AgIn₃Bi in P2₁/m, #11 was studied in r²SCAN+rVV10, where its ε_2^inter(0.5 eV) equals 157, its ε_2^inter(0.75 eV) equals 99, its ε_2^inter(1 eV) equals 72, its ε_2^inter(1.25 eV) equals 51, its ε_2^inter(1.5 eV) equals 39 and its ε_2^inter(2 eV) equals 27.

Within r2SCAN meta-GGA, Zr4GeC2Bi in P-6m2 is found to have an ε_2^inter(3 eV) of 12 and an ε_2^inter(5 eV) of 9.7.

Nb14IrPt in Cmmm was studied in r2SCAN meta-GGA, where its ε_2^inter(0.5 eV) equals 130, its ε_2^inter(0.75 eV) equals 83, its ε_2^inter(1 eV) equals 59, its ε_2^inter(1.25 eV) equals 46, its ε_2^inter(1.5 eV) equals 37 and its ε_2^inter(2 eV) equals 27.

MgTaPd₄ in C2/m, #12 was studied in r2SCAN meta-GGA, where its ε_2^inter(0.5 eV) equals 72, its ε_2^inter(0.75 eV) equals 58, its ε_2^inter(1 eV) equals 37, its ε_2^inter(1.25 eV) equals 23, its ε_2^inter(1.5 eV) equals 19 and its ε_2^inter(2 eV) equals 22.

Within r2SCAN meta-GGA, Sc₄MgC₂Sb in P6̄m2, #187 is found to have an ε_2^inter(3 eV) of 7.6 and an ε_2^inter(5 eV) of 6.2.

Within r2SCAN meta-GGA, V₅W₅Mo₂ in C2/m, #12 is found to have an ε_2^inter(3 eV) of 20 and an ε_2^inter(5 eV) of 21.

Hf2AuAl in Amm2 was studied in r2SCAN meta-GGA, where its ε_2^inter(3 eV) equals 11 and its ε_2^inter(5 eV) equals 9.6.

Within r2SCAN meta-GGA, Sr2Rh2P in C2/c is found to have an ε_2^inter(0.5 eV) of 22, an ε_2^inter(0.75 eV) of 28, an ε_2^inter(1 eV) of 34, an ε_2^inter(1.25 eV) of 24, an ε_2^inter(1.5 eV) of 16 and an ε_2^inter(2 eV) of 18.

SrCu₆Ga₆ in Immm, #71 was studied in r2SCAN meta-GGA, where its ε_2^inter(3 eV) equals 13 and its ε_2^inter(5 eV) equals 7.3.

Within r2SCAN meta-GGA, Sc₆Ru₇Ga₁₆ in Fm3̄m, #225 is found to have an ε_2^inter(0.5 eV) of 61, an ε_2^inter(0.75 eV) of 59, an ε_2^inter(1 eV) of 47, an ε_2^inter(1.25 eV) of 31, an ε_2^inter(1.5 eV) of 23 and an ε_2^inter(2 eV) of 18.

ZrBi in Cmcm was studied in r2SCAN meta-GGA, where its ε_2^inter(0.5 eV) equals 35, its ε_2^inter(0.75 eV) equals 29, its ε_2^inter(1 eV) equals 24, its ε_2^inter(1.25 eV) equals 25, its ε_2^inter(1.5 eV) equals 28 and its ε_2^inter(2 eV) equals 22.

Ca₃Au₃Sn₂ in Cmcm, #63 was studied in r2SCAN meta-GGA, where its ε_2^inter(0.5 eV) equals 63, its ε_2^inter(0.75 eV) equals 41, its ε_2^inter(1 eV) equals 24, its ε_2^inter(1.25 eV) equals 19, its ε_2^inter(1.5 eV) equals 21 and its ε_2^inter(2 eV) equals 16.

Within r2SCAN meta-GGA, Ta₂Pd₉Al in P4/mmm, #123 is found to have an ε_2^inter(3 eV) of 22 and an ε_2^inter(5 eV) of 7.4.

plutonium diselenide in P4/nmm, #129 was studied in r2SCAN meta-GGA, where its ε_2^inter(0.5 eV) equals 23, its ε_2^inter(0.75 eV) equals 11, its ε_2^inter(1 eV) equals 11, its ε_2^inter(1.25 eV) equals 10, its ε_2^inter(1.5 eV) equals 8.3 and its ε_2^inter(2 eV) equals 4.6.

LaUBe₂₆ in F432, #209 was studied in r2SCAN meta-GGA, where its ε_2^inter(3 eV) equals 17 and its ε_2^inter(5 eV) equals 9.8.

Within r2SCAN meta-GGA, VCrMn₂ in P4/mmm, #123 is found to have an ε_2^inter(0.5 eV) of 22, an ε_2^inter(0.75 eV) of 14, an ε_2^inter(1 eV) of 11, an ε_2^inter(1.25 eV) of 15, an ε_2^inter(1.5 eV) of 18 and an ε_2^inter(2 eV) of 18.

Within r2SCAN meta-GGA, Ti₂Nb₃Al₄ in C2/m, #12 is found to have an ε_2^inter(3 eV) of 19 and an ε_2^inter(5 eV) of 8.5.

Ti₄ZnInO₂ in P6̄m2, #187 was studied in r2SCAN meta-GGA, where its ε_2^inter(3 eV) equals 11 and its ε_2^inter(5 eV) equals 10.

Within r2SCAN meta-GGA, TaNb3V8 in P3m1 is found to have an ε_2^inter(0.5 eV) of 69, an ε_2^inter(0.75 eV) of 54, an ε_2^inter(1 eV) of 52, an ε_2^inter(1.25 eV) of 44, an ε_2^inter(1.5 eV) of 44 and an ε_2^inter(2 eV) of 39.

SrRh₄In₂Ge₄ in I4̄2m, #121 was studied in r2SCAN meta-GGA, where its ε_2^inter(3 eV) equals 20 and its ε_2^inter(5 eV) equals 9.1.

Cr₂RhC in R3m, #160 was studied in r2SCAN meta-GGA, where its ε_2^inter(0.5 eV) equals 120, its ε_2^inter(0.75 eV) equals 79, its ε_2^inter(1 eV) equals 62, its ε_2^inter(1.25 eV) equals 53, its ε_2^inter(1.5 eV) equals 50 and its ε_2^inter(2 eV) equals 33.

Within r2SCAN meta-GGA, BaZn₂In₂ in I4/mmm, #139 is found to have an ε_2^inter(0.5 eV) of 27, an ε_2^inter(0.75 eV) of 21, an ε_2^inter(1 eV) of 21, an ε_2^inter(1.25 eV) of 21, an ε_2^inter(1.5 eV) of 24 and an ε_2^inter(2 eV) of 16.

Within r2SCAN meta-GGA, NbMoB₃ in Cmcm, #63 is found to have an ε_2^inter(0.5 eV) of 68, an ε_2^inter(0.75 eV) of 69, an ε_2^inter(1 eV) of 64, an ε_2^inter(1.25 eV) of 54, an ε_2^inter(1.5 eV) of 39 and an ε_2^inter(2 eV) of 21.

ScZrZn₆ in P6̄m2, #187 was studied in r2SCAN meta-GGA, where its ε_2^inter(0.5 eV) equals 90, its ε_2^inter(0.75 eV) equals 62, its ε_2^inter(1 eV) equals 52, its ε_2^inter(1.25 eV) equals 28, its ε_2^inter(1.5 eV) equals 23 and its ε_2^inter(2 eV) equals 16.

Within r2SCAN meta-GGA, Ba₂Ga₃Al₆ in P6̄2m, #189 is found to have an ε_2^inter(3 eV) of 20 and an ε_2^inter(5 eV) of 4.6.

V₂NiB₂ in P4/mbm, #127 was studied in r2SCAN meta-GGA, where its ε_2^inter(0.5 eV) equals 70, its ε_2^inter(0.75 eV) equals 36, its ε_2^inter(1 eV) equals 30, its ε_2^inter(1.25 eV) equals 32, its ε_2^inter(1.5 eV) equals 28 and its ε_2^inter(2 eV) equals 22.

Within r2SCAN meta-GGA, SrAgAu2Ga in I-4m2 is found to have an ε_2^inter(3 eV) of 4.9 and an ε_2^inter(5 eV) of 4.9.

Within r2SCAN meta-GGA, Sc₆RuBi₂ in P6̄2m, #189 is found to have an ε_2^inter(3 eV) of 16 and an ε_2^inter(5 eV) of 9.3.

K2AgSnBr6 in I4/m was studied in r²SCAN+rVV10, where its ε_2^inter(0.5 eV) equals 0.00, its ε_2^inter(0.75 eV) equals 0.00, its ε_2^inter(1 eV) equals 0.00, its ε_2^inter(1.25 eV) equals 0.04, its ε_2^inter(1.5 eV) equals 0.84 and its ε_2^inter(2 eV) equals 2.4.

Within r2SCAN meta-GGA, Ca8RhZn2 in C2/m is found to have an ε_2^inter(3 eV) of 4.6 and an ε_2^inter(5 eV) of 3.0.

Within r2SCAN meta-GGA, Pt₄B₃ in C2/c, #15 is found to have an ε_2^inter(3 eV) of 14 and an ε_2^inter(5 eV) of 10.

Hf₆TaSn in Pm3̄, #200 was studied in r2SCAN meta-GGA, where its ε_2^inter(0.5 eV) equals 90, its ε_2^inter(0.75 eV) equals 66, its ε_2^inter(1 eV) equals 33, its ε_2^inter(1.25 eV) equals 36, its ε_2^inter(1.5 eV) equals 39 and its ε_2^inter(2 eV) equals 19.